Simulation summary

Task: estimate the r²SCANh result for orthorhombic Cs2SiAsP [Ima2].
Answer: cell volume per atom 34.7 Å³ per atom

Q: What does PET-MAD-S 1.6 (machine-learned potential) give for orthorhombic TaPt2 [Immm] (+3.6% [100]/[010] shear strain)?
A: The E(ε) − E(0) is 8.409 meV/atom and the shear stress is 4.705 GPa.

Task: estimate the GGA-PBEsol result for monoclinic ordered Mo0.25W0.75O3 [Pm] (remark: doubtful).
Answer: average ε_∞ 6.005 and static refractive index n(0) averaged over directions 2.450

Q: What does PBEsol0 give for triclinic In2GaAlSb3As [P1] (-2% (001) biaxial strain)?
A: The cell volume per atom is 28.6 Å³ per atom.